{"compound": "MgPt₂Ta", "system": "(110) film, about 12 Å thick, with Zn for the outermost Mg", "method": "HISS", "calculated bandgap energy [eV]": 0.00}
{"compound": "S₆Sn₂Zr", "space_group": "P3̄1m", "system": "As substituting for S (As(S)), 1 in 18", "method": "r2SCAN+D3(BJ)", "lattice parameter a [angstrom]": 6.391, "c-axis lattice parameter [angstrom]": 5.918, "mean distance between the dopant and its 3 nearest neighbours [angstrom]": 2.770, "atomic volume change ΔΩ/Ω0 [%]": 0.632}
{"compound": "InSn", "space_group": "P6̄m2", "system": "(112̄0) surface, 4.9 Å film", "method": "HSE12", "remark": "doubtful: it includes the strain energy of another functional's geometry", "surface energy [J/m2]": 0.38}
{"compound": "PtTe", "space_group": "R3̄m", "method": "optB88-vdW", "DOS within ~0.4 eV of EF [states/eV per atom]": 0.460}
{"compound": "Cr₂K₂O₈Pb", "space_group": "R3̄m", "system": "neutral Cr monovacancy (V(Cr)), 26-atom cell, from the pure elements", "method": "DFT (PBEsol)", "formation enthalpy [eV]": 10.46}
{"compound": "CuFeTa₄", "space_group": "P4/mcc", "system": "Cr substituting for Fe (Cr(Fe)), 1 in 4", "method": "r2SCAN meta-GGA", "DOS within ~0.4 eV of EF [states/eV per atom]": 0.859, "spin polarization around the Fermi energy [%]": 7.24, "total magnetization of the cell [Bohr magnetons]": 3.865, "highest spin magnetic moment among all atomic sites [Bohr magnetons]": 1.555}
{"compound": "ordered Cs₁.₅K₀.₅S", "space_group": "P4̄m2", "method": "r2SCAN meta-GGA", "average volume per atom [Å3/atom]": 42.9}
{"compound": "Ag₅Al", "space_group": "Pmmn", "system": "Ge substituting for Al (Ge(Al)), 1 in 4", "method": "r2SCAN+SOC", "DOS within ~0.4 eV of EF [states/eV per atom]": 0.281}
{"compound": "NbS₈Se₂Sn₄", "space_group": "P3̄m1", "system": "Bi substituting for Se (Bi(Se)), 1 in 6", "method": "vdW-DF2", "remark": "doubtful: it includes the strain energy of another functional's geometry", "ΔE_sub [eV]": -0.13}
{"compound": "Pb5CdSe6", "space_group": "C2/m", "system": "(010) surface, 12.8 Å film", "method": "MACE-MPA-0 (machine-learned potential)", "surface energy [J/m2]": 0.24}
{"compound": "Ag₂BiHg₆O₁₂Sb", "space_group": "R3̄", "method": "SevenNet-l3i5+D3(BJ) (machine-learned potential)", "average volume per atom [Å3/atom]": 15.9}
{"compound": "AgAl₃Y₂Zn₄", "space_group": "C222", "system": "Cd substituting for Zn (Cd(Zn)) (site 2 of 3), 1 in 12", "method": "DFT (PBEsol)", "remark": "doubtful", "DOS within ~0.4 eV of EF [states/eV per atom]": 0.391}
{"compound": "Ti3GaO", "space_group": "Cmcm", "system": "(110) surface, 11.8 Å film", "method": "DFT (PBEsol)", "DOS within ~0.2 eV of EF [states/eV per atom]": 0.897}
{"compound": "Ba4Ga", "space_group": "I4/m", "system": "neutral Ba vacancy, 25-atom cell", "method": "BLYP", "DOS within ~0.4 eV of EF [states/eV per atom]": 0.992}
{"compound": "Ag₃Al₄Zn₄", "space_group": "P1̄", "method": "DFT (PBEsol)", "DOS within ~0.4 eV of EF [states/eV per atom]": 0.302}
{"compound": "Co₃Cu₃Pt", "space_group": "R3m", "method": "vdW-DF2", "DOS within ~0.2 eV of EF [states/eV per atom]": 1.013, "spin polarization around the Fermi energy [%]": -66.34, "highest spin magnetic moment among all atomic sites [Bohr magnetons]": 1.624}